Computed values

We ran r2SCAN+SOC on Pd2Cl5F3 (space group Cm) and found that its E_f is -0.77 eV per atom. We ran PET-OMAD-S (machine-learned potential) on TiAg2In (space group Fm-3m) and found that its E_f is -0.04 eV per atom.